DFT results

| Formula | Symmetry | Case | Theory | Distance from the dopant's acceptor transition level to the nearer of the VBM and CBM [eV] |
|---|---|---|---|---|
| Ga4As3P | P-43m | zinc substitutional on gallium | derived from HSE06 and from a hydrogen-like model (on r2SCAN's band mass) | 0.04 |
| MgZnSe2 | P-4m2 | lithium substitutional on magnesium | derived from HSE06, and from the study of a defect (r2SCAN+rVV10, against HSE06's band edges, with one trapped carrier's self-interaction removed) | 0.61 |
| Al2GeTe | I-42d | beryllium substitutional on aluminum | derived from HSE06 and from a hydrogen-like model (on r2SCAN+rVV10's band mass) | 0.04 |